Relaxed structures from a DFT study of these cases:
- a 2-atom Co cluster on bare monoclinic ZrO2(-111)
- a single Co adatom on bare monoclinic ZrO2(-111)
- a 3-atom Co cluster on bare monoclinic ZrO2(-111)
- a 4-atom Co cluster on bare monoclinic ZrO2(-111)
- a 5-atom Co cluster on bare monoclinic ZrO2(-111)
- a 6-atom Co cluster on bare monoclinic ZrO2(-111)

They can include metastable forms and reference structures, such as a clean host or a free molecule. Learned potentials proposed many of the starting structures, and made any amorphous part.

A slab (Co6O72Zr36, net moment 12 μB), relaxed in PBEsol with the first 36 atoms held:
114
Lattice="11.9703 0 0 -4.9808 11.1149 0 0 0 27.3" pbc="T T F"
O 8.003 3.232 2
O 2.352 6.937 2
O -3.298 10.642 2
O 10.682 0.442 2.446
O 5.032 4.147 2.446
O -0.619 7.852 2.446
O 4.436 0.532 2.537
O -1.214 4.237 2.537
O 5.106 7.942 2.537
O 8.232 0.659 2.926
Zr 9.528 2.347 2.899
O 2.582 4.364 2.926
Zr 3.877 6.052 2.899
O -3.069 8.069 2.926
Zr -1.773 9.757 2.899
O 1.8 2.027 3.142
O 8.12 5.732 3.142
O 2.47 9.437 3.142
Zr 3.832 2.599 3.155
Zr -1.819 6.304 3.155
Zr 4.501 10.009 3.155
Zr 6.307 0.128 3.431
Zr 0.589 0.353 3.428
Zr 0.657 3.833 3.431
Zr 6.909 4.058 3.428
Zr 6.976 7.538 3.431
Zr 1.258 7.762 3.428
O 5.876 2.143 3.948
O 0.226 5.848 3.948
O 6.546 9.553 3.948
O -0.562 2.257 4.149
O 5.758 5.962 4.149
O 0.108 9.667 4.149
O 8.593 3.098 4.498
O 2.943 6.803 4.498
O -2.708 10.508 4.498
O 3.769 2.95 5.137
O -1.881 6.656 5.122
O 4.441 10.348 5.137
O 6.687 0.221 5.504
O 1.041 3.902 5.514
O 7.352 7.625 5.501
O 0.245 0.3 5.723
O 6.564 3.999 5.736
O 0.908 7.718 5.72
Zr 5.523 2.069 6.038
Zr 6.201 9.463 6.039
Zr -0.104 5.77 6.053
O 4.241 0.466 6.191
O -1.385 4.16 6.239
Zr -0.271 2.289 6.282
Zr 6.06 5.993 6.293
O 4.926 7.882 6.253
Zr 0.383 9.703 6.27
Zr 8.614 3.598 6.503
Zr 2.948 7.284 6.505
Zr -2.692 11.008 6.489
O 9.728 1.716 6.559
O 4.104 5.434 6.581
O -1.568 9.145 6.598
Zr 8.454 0.142 6.736
Zr -2.853 7.527 6.744
Zr 2.806 3.87 6.781
O 8.135 5.579 7.04
O 2.441 9.305 7.037
O 1.763 1.878 7.084
O 7.296 1.971 7.3
O 1.667 5.698 7.254
O -4.009 9.386 7.288
O -1.142 6.668 7.602
O 4.557 2.923 7.661
O 5.248 10.387 7.663
O -0.322 2.632 8.341
O 6.154 6.444 8.295
O 0.444 10.261 8.292
O -2.416 11.043 8.633
O 8.89 3.631 8.653
O 3.231 7.428 8.655
O 8.124 0.028 8.844
O 2.412 3.722 8.832
O -3.207 7.442 8.867
Zr 2.154 9.248 9.244
Zr 1.47 1.815 9.296
Zr 7.68 2.042 9.373
Zr 7.722 5.492 9.37
O 0.768 7.623 9.364
Zr -3.632 9.475 9.354
O -0.02 5.194 9.521
Zr 1.976 5.793 9.489
Zr -1.222 6.959 9.615
Zr 5.203 10.741 9.639
Zr 4.51 3.233 9.658
O 6.566 3.808 9.731
O 0.241 0.188 9.758
O 4.162 5.295 9.792
Zr 5.08 7.319 9.826
O 6.405 8.964 9.823
O 5.783 1.444 9.908
Zr -1.222 3.564 9.859
Zr -0.56 10.927 9.868
O -1.783 9.088 10.246
O 9.563 1.649 10.263
O 3.297 1.657 10.32
O -2.37 5.395 10.364
O 3.95 9.229 10.436
O 0.466 2.851 10.842
O 0.917 9.9 10.841
O 6.713 6.363 10.89
Co 0.966 8.034 11.299
Co 1.657 4.158 11.627
Co 3.564 5.393 11.641
Co 3.329 7.704 11.825
Co 5.37 6.543 12.2
Co 1.609 6.254 12.444

A slab (Co6O72Zr36, net moment 12 μB), relaxed in rev-vdW-DF2 with the first 36 atoms held:
114
Lattice="11.9703 0 0 -4.9808 11.1149 0 0 0 27.3" pbc="T T F"
O 8.003 3.232 2
O 2.352 6.937 2
O -3.298 10.642 2
O 10.682 0.442 2.446
O 5.032 4.147 2.446
O -0.619 7.852 2.446
O 4.436 0.532 2.537
O -1.214 4.237 2.537
O 5.106 7.942 2.537
O 8.232 0.659 2.926
Zr 9.528 2.347 2.899
O 2.582 4.364 2.926
Zr 3.877 6.052 2.899
O -3.069 8.069 2.926
Zr -1.773 9.757 2.899
O 1.8 2.027 3.142
O 8.12 5.732 3.142
O 2.47 9.437 3.142
Zr 3.832 2.599 3.155
Zr -1.819 6.304 3.155
Zr 4.501 10.009 3.155
Zr 6.307 0.128 3.431
Zr 0.589 0.353 3.428
Zr 0.657 3.833 3.431
Zr 6.909 4.058 3.428
Zr 6.976 7.538 3.431
Zr 1.258 7.762 3.428
O 5.876 2.143 3.948
O 0.226 5.848 3.948
O 6.546 9.553 3.948
O -0.562 2.257 4.149
O 5.758 5.962 4.149
O 0.108 9.667 4.149
O 8.593 3.098 4.498
O 2.943 6.803 4.498
O -2.708 10.508 4.498
O -1.883 6.66 5.137
O 3.766 2.956 5.153
O 4.437 10.35 5.152
O 6.694 0.221 5.519
O 1.047 3.904 5.53
O 7.358 7.627 5.516
O 0.242 0.298 5.745
O 0.906 7.716 5.744
O 6.559 3.999 5.757
Zr 5.525 2.073 6.06
Zr -0.103 5.774 6.077
Zr 6.203 9.468 6.061
O 4.24 0.466 6.207
Zr -0.272 2.29 6.307
O -1.387 4.161 6.259
Zr 6.059 5.997 6.321
O 4.922 7.881 6.273
Zr 0.384 9.704 6.295
Zr 8.611 3.594 6.523
Zr 2.947 7.277 6.532
Zr -2.692 11.002 6.511
O 9.726 1.713 6.578
O 4.101 5.427 6.608
O -1.567 9.14 6.621
Zr 8.452 0.134 6.764
Zr 2.801 3.858 6.813
Zr -2.853 7.519 6.772
O 1.768 1.876 7.114
O 8.133 5.578 7.067
O 2.444 9.3 7.073
O 7.288 1.969 7.338
O 1.66 5.693 7.303
O -4.015 9.38 7.327
O -1.135 6.662 7.645
O 4.556 2.907 7.707
O 5.254 10.379 7.707
O 6.139 6.441 8.34
O 0.436 10.252 8.335
O -0.331 2.616 8.384
O 8.898 3.628 8.686
O 3.236 7.42 8.706
O -2.41 11.038 8.668
O 8.124 0.029 8.887
O 2.411 3.717 8.887
O -3.204 7.434 8.913
Zr 1.466 1.806 9.35
Zr 2.153 9.243 9.3
Zr 7.676 2.039 9.425
Zr 7.722 5.494 9.421
O 0.772 7.617 9.443
Zr -3.632 9.466 9.408
O -0.016 5.183 9.582
Zr 1.98 5.779 9.557
Zr 4.508 3.228 9.715
Zr -1.22 6.949 9.675
Zr 5.202 10.738 9.696
O 0.246 0.179 9.829
O 6.563 3.808 9.785
Zr -1.23 3.551 9.923
O 4.157 5.288 9.88
Zr 5.075 7.313 9.902
O 6.407 8.951 9.88
Zr -0.562 10.919 9.932
O 5.782 1.439 9.97
O 9.555 1.65 10.34
O -1.784 9.081 10.323
O 3.288 1.647 10.397
O -2.373 5.386 10.444
O 3.952 9.234 10.496
O 0.458 2.829 10.908
O 0.935 9.907 10.905
O 6.724 6.361 10.95
Co 0.964 8.029 11.413
Co 1.646 4.132 11.751
Co 3.563 5.368 11.763
Co 3.33 7.685 11.969
Co 5.395 6.532 12.314
Co 1.578 6.235 12.58

A slab (Co6O72Zr36, net moment 10 μB), relaxed in PBEsol with the first 36 atoms held:
114
Lattice="11.9703 0 0 -4.9808 11.1149 0 0 0 27.3" pbc="T T F"
O 8.003 3.232 2
O 2.352 6.937 2
O -3.298 10.642 2
O 10.682 0.442 2.446
O 5.032 4.147 2.446
O -0.619 7.852 2.446
O 4.436 0.532 2.537
O -1.214 4.237 2.537
O 5.106 7.942 2.537
O 8.232 0.659 2.926
Zr 9.528 2.347 2.899
O 2.582 4.364 2.926
Zr 3.877 6.052 2.899
O -3.069 8.069 2.926
Zr -1.773 9.757 2.899
O 1.8 2.027 3.142
O 8.12 5.732 3.142
O 2.47 9.437 3.142
Zr 3.832 2.599 3.155
Zr -1.819 6.304 3.155
Zr 4.501 10.009 3.155
Zr 6.307 0.128 3.431
Zr 0.589 0.353 3.428
Zr 0.657 3.833 3.431
Zr 6.909 4.058 3.428
Zr 6.976 7.538 3.431
Zr 1.258 7.762 3.428
O 5.876 2.143 3.948
O 0.226 5.848 3.948
O 6.546 9.553 3.948
O -0.562 2.257 4.149
O 5.758 5.962 4.149
O 0.108 9.667 4.149
O 8.593 3.098 4.498
O 2.943 6.803 4.498
O -2.708 10.508 4.498
O 3.772 2.947 5.142
O -1.875 6.656 5.136
O 4.43 10.371 5.101
O 6.67 0.219 5.5
O 1.049 3.919 5.508
O 7.36 7.605 5.509
O 0.24 0.313 5.724
O 6.571 4.022 5.723
O 0.917 7.701 5.735
Zr 5.523 2.059 6.037
Zr -0.11 5.769 6.027
Zr 6.216 9.479 6.045
O -1.402 4.174 6.168
O 4.929 7.863 6.218
O 4.259 0.468 6.253
Zr -0.277 2.291 6.277
Zr 6.048 6.003 6.29
Zr 0.402 9.698 6.3
Zr 8.618 3.62 6.481
Zr 2.969 7.311 6.506
Zr -2.699 10.98 6.525
O 9.738 1.749 6.623
O 4.084 5.422 6.586
O -1.549 9.127 6.569
Zr 8.438 0.132 6.707
Zr 2.808 3.838 6.754
Zr -2.852 7.578 6.772
O 2.455 9.296 7.044
O 1.79 1.882 7.061
O 8.104 5.608 7.083
O -3.99 9.394 7.245
O 7.289 2.007 7.267
O 1.66 5.673 7.309
O 5.131 10.352 7.534
O -1.073 6.625 7.645
O 4.577 2.966 7.676
O -0.199 2.902 8.281
O 0.409 10.089 8.335
O 6.051 6.378 8.354
O 8.884 3.681 8.628
O 3.285 7.35 8.663
O -2.359 11.046 8.678
O 8.035 0.062 8.829
O 2.49 3.719 8.878
O -3.168 7.483 8.854
O 0.089 0.241 9.177
Zr 1.49 1.802 9.27
Zr 7.633 2.105 9.323
Zr 7.818 5.546 9.291
Zr 2.061 5.75 9.372
Zr 2.091 9.233 9.372
O 6.26 8.937 9.461
Zr -3.717 9.538 9.506
Zr 5.059 10.811 9.53
Zr -1.078 6.919 9.614
Zr 4.521 3.311 9.658
O 6.55 3.918 9.735
O 0.952 7.508 9.685
O 5.714 1.558 9.843
Zr -1.216 3.523 9.851
O 0.174 5.146 9.941
Zr 5.087 7.256 9.89
Zr -0.498 10.943 9.964
O 9.479 1.734 10.189
O -1.42 8.886 10.193
O -2.309 5.397 10.32
O 3.938 5.359 10.272
O 4.021 9.152 10.431
O 3.274 1.791 10.531
O 0.187 2.401 10.821
O 1.09 10.103 10.809
O 6.845 6.539 10.872
Co 0.103 0.478 11.179
Co 5.985 9.414 11.431
Co 2.364 0.425 11.684
Co 7.66 7.976 11.709
Co -2.378 9.329 11.704
Co -4.17 10.096 12.718

A slab (Co6O72Zr36, net moment 10 μB), relaxed in rev-vdW-DF2 with the first 36 atoms held:
114
Lattice="11.9703 0 0 -4.9808 11.1149 0 0 0 27.3" pbc="T T F"
O 8.003 3.232 2
O 2.352 6.937 2
O -3.298 10.642 2
O 10.682 0.442 2.446
O 5.032 4.147 2.446
O -0.619 7.852 2.446
O 4.436 0.532 2.537
O -1.214 4.237 2.537
O 5.106 7.942 2.537
O 8.232 0.659 2.926
Zr 9.528 2.347 2.899
O 2.582 4.364 2.926
Zr 3.877 6.052 2.899
O -3.069 8.069 2.926
Zr -1.773 9.757 2.899
O 1.8 2.027 3.142
O 8.12 5.732 3.142
O 2.47 9.437 3.142
Zr 3.832 2.599 3.155
Zr -1.819 6.304 3.155
Zr 4.501 10.009 3.155
Zr 6.307 0.128 3.431
Zr 0.589 0.353 3.428
Zr 0.657 3.833 3.431
Zr 6.909 4.058 3.428
Zr 6.976 7.538 3.431
Zr 1.258 7.762 3.428
O 5.876 2.143 3.948
O 0.226 5.848 3.948
O 6.546 9.553 3.948
O -0.562 2.257 4.149
O 5.758 5.962 4.149
O 0.108 9.667 4.149
O 8.593 3.098 4.498
O 2.943 6.803 4.498
O -2.708 10.508 4.498
O 4.43 10.378 5.118
O 3.769 2.949 5.157
O -1.879 6.662 5.152
O 6.679 0.221 5.515
O 1.055 3.921 5.522
O 7.367 7.607 5.525
O 0.239 0.311 5.747
O 6.567 4.019 5.745
O 0.912 7.701 5.757
Zr -0.11 5.774 6.049
Zr 5.527 2.064 6.06
Zr 6.218 9.483 6.069
O -1.404 4.173 6.185
O 4.927 7.863 6.233
O 4.255 0.469 6.273
Zr -0.276 2.293 6.303
Zr 6.047 6.003 6.314
Zr 0.402 9.701 6.326
Zr 8.617 3.614 6.504
Zr 2.966 7.305 6.528
O 4.082 5.418 6.603
O -1.551 9.123 6.599
Zr -2.701 10.976 6.55
Zr 8.442 0.121 6.74
O 9.74 1.743 6.651
Zr 2.807 3.83 6.782
Zr -2.857 7.57 6.803
O 1.79 1.878 7.096
O 8.105 5.604 7.113
O 2.456 9.294 7.073
O 7.285 2.001 7.308
O 1.65 5.668 7.348
O -3.998 9.392 7.293
O 5.139 10.335 7.586
O 4.585 2.962 7.718
O -1.074 6.611 7.69
O -0.208 2.896 8.326
O 6.04 6.368 8.393
O 0.405 10.092 8.374
O 8.891 3.677 8.666
O 3.29 7.342 8.694
O -2.355 11.052 8.727
O 8.044 0.056 8.88
O 2.491 3.718 8.922
O -3.178 7.478 8.904
O 0.094 0.236 9.249
Zr 1.49 1.802 9.327
Zr 7.814 5.543 9.346
Zr 7.638 2.099 9.379
Zr 2.056 5.745 9.426
Zr 2.088 9.233 9.427
O 6.273 8.926 9.553
Zr -3.7 9.527 9.579
Zr 5.069 10.793 9.599
Zr 4.523 3.312 9.717
Zr -1.085 6.92 9.67
O 0.946 7.511 9.737
O 6.552 3.915 9.804
O 5.716 1.551 9.894
Zr -1.217 3.52 9.918
Zr 5.079 7.249 9.948
O 0.173 5.145 10.008
Zr -0.506 10.945 10.022
O -1.455 8.895 10.242
O 9.481 1.728 10.269
O -2.318 5.395 10.398
O 3.929 5.361 10.352
O 4.001 9.135 10.492
O 3.275 1.8 10.599
O 0.208 2.412 10.889
O 6.841 6.534 10.933
O 1.085 10.096 10.878
Co 0.116 0.471 11.297
Co 5.988 9.418 11.571
Co 2.394 0.43 11.804
Co 7.678 7.961 11.826
Co -2.352 9.315 11.834
Co -4.151 10.089 12.868
